- alpha-IrV, Ir 4f core electrons, reference: iridium, in space group 225: r²SCAN binding energy EB (EF = 0) 60.55 eV, core-level ΔEb -0.25 eV, ΔBE (initial-state contribution) -0.48 eV, final-state relaxation component of ΔBE 0.22 eV
- beta-NbPt3, Pt 4f core electrons, reference: platinum, in space group 225: r²SCAN binding energy EB (EF = 0) 71.79 eV, core-level ΔEb 0.72 eV, ΔBE (initial-state contribution) 0.27 eV, final-state relaxation component of ΔBE 0.45 eV
- MnCu3 (Pm-3m), Cu 2p core level, reference: copper, in space group 225: r²SCAN binding energy EB (EF = 0) 932.92 eV, core-level ΔEb 0.22 eV, ΔBE (initial-state contribution) 0.34 eV, final-state relaxation component of ΔBE -0.12 eV
- rutile-type O2Ta, O 1s core electrons, reference: IrO2, in space group 136: r²SCAN binding energy EB (EF = 0) 531.18 eV, core-level ΔEb 1.18 eV, ΔBE (initial-state contribution) 0.40 eV, final-state relaxation component of ΔBE 0.78 eV
- TiNiPtZn (I-4m2), Pt 4f core level, reference: platinum, in space group 225: r²SCAN binding energy EB (EF = 0) 72.56 eV, core-level ΔEb 1.49 eV, ΔBE (initial-state contribution) 0.86 eV, final-state relaxation component of ΔBE 0.63 eV
- fluorite-type NiSi2, Ni 2p3/2 core electrons: HSE binding energy EB (EF = 0) 852.51 eV
- orthorhombic Cu2GeSe3 (Imm2), Ge 3d core electrons, reference: germanium, in space group 227: r²SCAN binding energy EB (EF = 0) 30.29 eV, core-level ΔEb 0.93 eV, ΔBE (initial-state contribution) 1.27 eV, final-state relaxation component of ΔBE -0.33 eV
- CrPd5As (P4/mmm), As 3d core level, reference: arsenic, in space group 166: r²SCAN binding energy EB (EF = 0) 41.39 eV, core-level ΔEb -0.31 eV, ΔBE (initial-state contribution) -0.07 eV, final-state relaxation component of ΔBE -0.24 eV
- B6Co21Mn2 (Fm-3m), Co 2p core electrons, reference: CoTe2, in space group 164: r²SCAN binding energy EB (EF = 0) 778.28 eV, core-level ΔEb 0.22 eV, ΔBE (initial-state contribution) 0.75 eV, final-state relaxation component of ΔBE -0.52 eV
- 1T-Te2Ti (P-3m1), Te 3d core electrons, reference: NiTe2, in space group 164: r²SCAN binding energy EB (EF = 0) 572.11 eV, core-level ΔEb -0.51 eV, ΔBE (initial-state contribution) -0.91 eV, final-state relaxation component of ΔBE 0.39 eV
- Ta4AlC3 (P63/mmc), Al 2p core level, reference: aluminium, in space group 225: r²SCAN binding energy EB (EF = 0) 72.74 eV, core-level ΔEb 0.04 eV, ΔBE (initial-state contribution) -0.18 eV, final-state relaxation component of ΔBE 0.22 eV
- Al2Ge2Sr (P-3m1), Al 2p core electrons, reference: aluminium, in space group 225: r²SCAN binding energy EB (EF = 0) 73.23 eV, core-level ΔEb 0.53 eV, ΔBE (initial-state contribution) 0.34 eV, final-state relaxation component of ΔBE 0.20 eV
- δ-Al3Pd2, Al 2p3/2 core electrons: HSE binding energy EB (EF = 0) 72.95 eV
- Nb3O12Sr4V (Im-3m), V 2p core electrons, reference: vanadium, in space group 229: r²SCAN binding energy EB (EF = 0) 512.86 eV, core-level ΔEb 0.76 eV, ΔBE (initial-state contribution) 0.25 eV, final-state relaxation component of ΔBE 0.52 eV
- La2MgNi2 (P4/mbm), Mg 2p core electrons, reference: magnesium, in space group 194: r²SCAN binding energy EB (EF = 0) 48.79 eV, core-level ΔEb -0.71 eV, ΔBE (initial-state contribution) -0.70 eV, final-state relaxation component of ΔBE -0.01 eV
- N2WZn (P63mc), N 1s core electrons, reference: TiN, in space group 225: r²SCAN binding energy EB (EF = 0) 397.72 eV, core-level ΔEb 0.55 eV, ΔBE (initial-state contribution) 0.30 eV, final-state relaxation component of ΔBE 0.25 eV